formula	symmetry	method	theoretical band gap [eV]
CaAgZn	C2/m	DFT-r2SCAN	0.00
Cu₈MgBe₁₅Ga₈Te₃₂	#81	HSEsol	1.63
Ag₂BeSiTe₄	#82	DD-r2SCANH with spin-orbit coupling	1.62
Mn6Fe7	R3m	DFT-r2SCAN	0.00